DFT results

A nanosheet of molybdenum diselenide (MoSe2) (in-plane εxx = εyy = +1.5%) was studied in MS2, where its hole effective mass mh* harmonically averaged over directions equals 0.576 m₀, its total energy per atom referenced to zero strain equals 5.656 meV atom⁻¹ and its mean in-plane 2D stress (positive = tensile) equals 2.029 N/m.
ordered Hf0.5Ti0.5O2 [Cm, #8] was studied in r²SCAN (remark: doubtful), where its hole effective mass mh* harmonically averaged over directions equals 7.596 m₀.
Cl3Ge2N3Zn2 [R3, #146] was studied in r²SCAN, where its hole effective mass mh* harmonically averaged over directions equals 1.371 m₀.
ordered GaAs0.75P0.25 [Cm, #8] was studied in r2SCAN+D3(BJ), where its hole effective mass mh* harmonically averaged over directions equals 0.185 m₀.